First-principles data

DFT-PBEsol gives cubic MnBe (Pm-3m, no. 221) a volume of 9.6 Å³/atom.
DFT-r2SCAN predicts that cubic Ta2WFe (Fm-3m, no. 225) has a volume of 15.6 Å³/atom.